Calculated properties

An ordered monolayer of the carboxylic acid C8H8O2 (R-COOH → RCOO* + ½ H2, R = benzyl) on unmodified gold (111) (coverage 4.58 molecules nm⁻², 2 per surface cell) was studied in rev-vdW-DF2 (remark: without the herringbone reconstruction), where its ⟨N_bonds⟩ (molecule–surface) equals 2 per molecule and its average length of the bonds between the molecule's oxygen and surface gold equals 2.25 Å.
the first intermediate in the aqueous cleavage of the Si-O bond of SiF3-OZr(OH)3 (a cluster model of a silicate of Zr) by OH⁻ (3 further explicit waters, etchant at 1 mol/L, associative path; at this point: adduct) was studied in ωB97M-V/SMD//B3LYP-D4, where its WBI(Si–O_leaving) equals 0.78, its IAO charge on the central Si atom equals 1.97 e and its charge of the departing O atom in the intrinsic atomic orbital basis equals -0.97 e.
the reaction SiH3N(CH3)2* → SiH2N(CH3)2* + H* on Si-terminated MnP-type RhSi(011) (axes b < a < c) precovered with 3.8 PF3 per nm² (lateral cell area: 1.58 nm²) was studied in r²SCAN+rVV10//rev-vdW-DF2 (remark: the same calculation in rev-vdW-DF2 missed its lab check on clean surfaces' barriers; the layer rearranges into a higher form than its reference, and a lower one may exist; an adsorbed state may be short-lived; it may split as it lands), where its Ea from the adsorbed reactant equals 0.04 eV.
the aqueous cleavage of the Ge-Ge bond of Ge(OH)3-GeH3 (a cluster model of germanium) by HF with H3O⁺ (3 additional explicit water molecules, 1 M preassociated etchant, associative pathway) was studied in LC-ωPBE-D3(BJ)/SMD//B3LYP-D4 (remark: this method missed its lab check), where its Gibbs energy change ΔG for forming the prereaction complex from the separated reactants at 25 °C equals 16.8 kJ/mol, its Gibbs energy change at 25 °C on going from the separated reactants to transition state 1 (Ge-F formation accompanied by 2 H transfers) equals 44.0 kJ/mol, its ΔG(INT1, adduct) at 25 °C relative to separated reactants equals 22.0 kJ/mol, its second transition-state free energy at 25 °C for germanium–germanium bond cleavage with 2 hydrogen transfers, referenced to infinitely separated reactants equals 195.1 kJ/mol, its free energy of intermediate 2, with the bond cleaved and a new group on the centre, relative to the isolated reactants at 25 °C equals 195.3 kJ/mol and its G_rel of the product complex (25 °C, reference: infinitely separated reactants) equals 17.0 kJ/mol.
the Rh(111) surface step HCOOH(a) → COOH(a) + H(a) (1.9 MeCp/nm² preadsorbed) (lateral cell area: 1.57 nm²) was studied in harmonic transition-state theory on RPBE//rev-vdW-DF2, where its common logarithm of the rate constant of the back reaction in s⁻¹ per site, at 300 °C and unit coverages equals 4.7.
Within r²SCAN on HSE06 geometries, Cu on B's site in BN in F-43m (charge -1, spin 1/2, about Cs symmetry, nucleus: Cu with 4 N at 1.81 to 1.82 Å, part of the defect and with the most spin) (remark: transition-metal guests' couplings missed their lab check; the orbital term is left out, and may be large) is found to have a dipolar ⁶³Cu hyperfine coupling A_dip (A∥ = A_iso + 2A_dip) of -129 MHz.
Within r²SCAN-D4/SMD//B3LYP-D4 with no outer waters, the aqueous conversion of [Cu(NH3)5(H2O)]³⁺ (octahedral, triplet) to [Cu(NH3)5(H2O)]³⁺ (octahedral, singlet) (remark: not checked against measurements) is found to have a standard Gibbs energy difference (products − reactants) at 25 °C of 17.9 kJ/mol.
solid Ni(C14H20Si2) (C14H20Si2 has SMILES C[Si](C)(c1ccc[cH-]1)[Si](C)(C)[c-]1cccc1) (molecular crystal, space group P21/c, Z = 8 in the primitive cell) was studied in rev-vdW-DF2, where its mass per unit volume equals 1.394 g/cm³ and its lattice repeat distance along the unique axis equals 16.666 Å.
the gas-phase ion-pair formation e⁻ + Mo(CO)(PH3) → Mo(PH3)⁻ (as loosely held pieces) + CO⁺ + e⁻ was studied in CCSD(T)//ωB97X-D3(BJ) (remark: not checked against measurements; some of this molecule's thresholds have a large triples correction; a ground state's spin is unsure; the neutral has a lower form), where its 0 K thermochemical threshold energy equals 14.66 eV.
Within GGA-PBEsol, the band of the C-H stretch of CH bonded to three C (5 modes per cell) at the reacting site before the step C-H* + Hf(NMe2)4 → C-Hf(NMe2)3* + HNMe2 on H-terminated diamond(111) (one H per surface C atom) (A_cell = 0.9 nm²) (remark: not checked against measurements) is found to have an out-of-plane IR intensity per cell of 64 km/mol.
A missing O atom paired with a H interstitial defect in A-type La2O3 (charge -3, spin 1, on the O site with 4 La at a mean 2.39 Å, about C3v symmetry, nucleus: La with 7 O at 2.36 to 2.87 Å and 1 H at 2.38 Å, 3.76 Å from the atom with the most spin) was studied in HSE (remark: hardly checked against measurements for such a metal; not fully relaxed; the orbital term is left out, and may be large; the isotropic part lacks core polarization), where its principal ¹³⁹La hyperfine coupling of smallest magnitude equals -7.84 MHz, its ¹³⁹La A-tensor principal component (intermediate in magnitude) equals -7.84 MHz and its principal ¹³⁹La hyperfine coupling of largest magnitude equals -8.89 MHz.
Within B3LYP-D4/C-PCM, the first transition state in the aqueous oxidation of the In-P bond of In(OH)2(H2O)-PH2 (a cluster model of InP) by H2O2 (1 further explicit water, etchant at 1 mol/L, multistep oxidation; at this point: P-O forms, O-O breaks and H transfer) is found to have an In–P(leaving group) distance of 2.536 Å and an imag. freq. (abs. value) of 514 cm^-1.
Within RPBE//rev-vdW-DF2, the reaction Mo((CH3)3CN)2(NH2)* → Mo((CH3)3CN)(NH2)* + (CH3)3CN* on Mo/N-terminated β-Mo2N(001) (remark: the program warned about an electronic state; only an estimate, as no saddle converged) is found to have an Ea from the adsorbed reactant of 0.82 eV.
Within r²SCAN+rVV10, the reaction GeH3SiH3(g) → GeH2SiH3* + H* (dissociative adsorption) at neighbouring atoms of two dimers in one row (bare Si and bare Si) on otherwise H-covered Si(001) with a (2×1) reconstruction (lateral cell area of 2.36 nm²) (remark: this method missed its lab check on barriers) is found to have an activation barrier relative to the adsorbed state of 0.05 eV, a transition state energy with respect to the isolated reactants of -0.37 eV, a reverse reaction barrier of 2.38 eV and an energetic span δE, max(Ej − Ei) with state j after state i of 0.05 eV.
Within r²SCAN + one-dimensional multiphonon theory with HSE06 coupling, a Cu dopant on a Ti site in anatase (TiO2) (total spin moment of 5 μB in the +2 charge state and 4 μB in the +1 charge state) (remark: the same atoms are lower as another defect; the host also self-traps holes; from an extrapolated curve; such values missed their lab check badly, and real capture can be far faster) is found to have a hole trapping cross-section at 300 K, direct multiphonon mechanism, trap charge +1 before capture of 5.9e-18 cm².
Zn on Hf's site in HfC in Fm-3m (rich limits set by the pure elements or spontaneous vacancies, ignoring other compounds) was studied in PBEsol on r²SCAN geometries (remark: not checked against measurements), where its Zn impurity formation energy in the Hf-rich limit, referenced to bulk Zn equals 5.88 eV and its Zn impurity formation energy in the C-rich limit, referenced to bulk Zn equals 4.66 eV.
Within r²SCAN ΔSCF on r²SCAN+rVV10 geometries, a Cu atom (in CuH3N2; bonded to N, and to O of the surface) of the adsorbed product of the step O-Cu(hfac)* + N2H4 → O-Cu(NHNH2)* + Hhfac (earlier: Cu(hfac)2 binds at O-H and loses hfac as Hhfac) on α-cristobalite SiO2(101) with 4.9 single silanols per nm² (coverage 0.61 per nm²) (remark: its lab check passed, but had no case like this; its calibration, in a metal, may not carry over; the product may have lower forms; less sure for a transition metal in a compound) is found to have an EB(Cu 2p3/2) (adsorbate-free surface E_vac = 0, calibrated to one experimental line) of 939.16 eV.
Within rev-vdW-DF2//r²SCAN+rVV10, the reaction 1/2 Br2(g) → Br(surface) on silver (111) surface, bare before adsorption, with 10.4 × 10¹⁴ Br atoms/cm² adsorbed (A = 0.86 nm² per surface cell) (remark: r2SCAN+rVV10 missed its lab check; a rebuilt layer, which a real surface needn't reach) is found to have a cumulative average reaction energy up to this coverage, starting from zero of -1.18 eV and an average ΔE of reaction over the coverage range from 7.0 per nm² to the present coverage of -0.78 eV.
A Cr interstitial defect in 2H-AlN (charge state +3, 3 unpaired electrons) was studied in HSE, where its separation between the chromium atom and each of its 2 nearest aluminum atoms equals 2.33 Å, its force constant k of the Cr–Al stretch (2 nearest Al atoms) equals 10.9 eV/Å², its d(Cr–N) for the 6th nearest N atom equals 2.37 Å, its Cr–N stretching force constant for the 6th nearest N atom equals -1.9 eV/Å², its separation between chromium and its 3rd closest neighbouring aluminum atom equals 2.42 Å and its Cr–Al stretching force constant for the 3rd nearest Al atom equals 8.7 eV/Å².
Within r²SCAN, polar orthorhombic (Pca21) Hf0.5Zr0.5O2 ((101) film at +1% biaxial strain, one quasi-random Hf16Zr16O64 cell, uniform polarization reversal with the polar and spacer layers swapping roles) (remark: not checked against measurements; another path to the same state is lower) is found to have a barrier height for polarization switching of 60.8 meV per formula unit.
Within HSE06 on r²SCAN geometries, a Ga atom (neighbours O at 1.79, 1.83, 1.87 and 1.89 Å; nearest metal Ga at 3.05 Å; 4.66 Å from the defect) at an O vacancy holding one H (charge 0; as H on metal; the missing O was bonded to 3 Ga; nearest metals Ga at 1.6 Å, Ga at 1.7 Å, Ga at 2.3 Å, Ga at 3.3 Å and Ga at 3.4 Å) in amorphous Ga-Zn oxide (Ga:Zn = 5:1) (remark: not checked against measurements; a learned potential made the glass; this method's Ga and In couplings were 30 to 70% too small in two measured radicals; the isotropic part lacks core polarization; this form is never the stable one in HSE06) is found to have an isotropic hyperfine parameter for ⁶⁹Ga of 41.4 MHz, a smallest-magnitude principal component of the ⁶⁹Ga HFC tensor of 39.5 MHz, an intermediate-magnitude ⁶⁹Ga A-tensor principal component of 39.7 MHz and a ⁶⁹Ga hyperfine principal value (largest in magnitude) of 45.1 MHz.
A S dopant on an O site paired with a S dopant on an O site in beta-Ga2O3 (charge +1, spin 1/2, on the O site with 3 Ga at a mean 1.91 Å and the O site with 3 Ga at a mean 1.91 Å, about Ci symmetry, nucleus: O with 4 Ga at 1.87 to 2.12 Å, 2.88 Å from the atom with the most spin, mean of 2 alike) was studied in DD-PBE0 on HSE06 geometries (remark: this charge is never the stable one), where its ¹⁷O isotropic hyperfine coupling constant equals -10.2 MHz, its electron–nuclear dipolar coupling constant T for ¹⁷O (A∥ = A_iso + 2T) equals -2.58 MHz, its CQ(¹⁷O) equals -1.89 MHz and its ∫(ρ↑ − ρ↓) dV over the atom's Voronoi cell equals 0.015 electrons.
A Zn atom (bonded to 4 O; 3.88 Å from the defect) at an O vacancy holding one H (charge +1; as H on metal; the missing O was bonded to 4 Zn; nearest metals Zn at 1.8 Å, Zn at 2.1 Å, Zn at 2.7 Å, Zn at 2.8 Å and Ga at 3.5 Å) in amorphous In-Ga-Zn oxide (In:Ga:Zn = 1:3:6) was studied in HSE06 on r²SCAN geometries (remark: such values missed their lab check; a learned potential made the glass), where its C_Q(⁶⁷Zn) equals 17.2 MHz.
the reaction Hf(CH3O)(MeCp)(CH3)* → Hf(CH3O)(CH3)* + (MeCp)* on Hf/N-terminated HfN(100) was studied in optB88-vdW//rev-vdW-DF2 (remark: the same calculation in rev-vdW-DF2 missed its lab check), where its Ea from the adsorbed reactant equals 1.38 eV.